DFT results

[r2SCAN+SOC] trigonal MoZr₄HfN₆ [P3m1], Ta incorporated on the Zr sublattice (Ta_Zr) (site 1 of 4), site fraction 1/16 (remark: doubtful: it includes the strain energy of another functional's geometry): ΔE_sub = 1.1 eV
[PBEsol] cubic GaNi₄Sc [F-43m], Co incorporated on the Ni sublattice (Co_Ni), site fraction 1/16: ΔE_sub = 0.4 eV
[PET-OMat-S+D3(BJ) (machine-learned potential)] M'-LuTaO4 [P2/c], Nb substituting for Lu, 1 in 4: ΔE_sub = 5.6 eV
[PBEsol] NaAg3S2 [Fd-3m], Cu substituting for Ag, 1 in 12: ΔE_sub = -0.1 eV
[HSE06] monoclinic Ge₂N₂O [Cm], Sn incorporated on the Ge sublattice (Sn_Ge), site fraction 1/12: ΔE_sub = 1.3 eV
[SG4] chalcopyrite SnCdAs₂ [I-42d], Li incorporated on the Cd sublattice (Li_Cd), site fraction 1/8 (remark: doubtful): ΔE_sub = -0.1 eV
[HSE06+D3(BJ)] monoclinic Y₂La₃Se₆ [C2/m], S incorporated on the Se sublattice (S_Se) (next to 3 Y), site fraction 1/18: ΔE_sub = -0.5 eV
[SevenNet-l3i5 (machine-learned potential)] tetragonal Zn₃AgTi₁₂ [P4/mmm], Sn incorporated on the Zn sublattice (Sn_Zn) (site 2 of 2), site fraction 1/6: ΔE_sub = -0.7 eV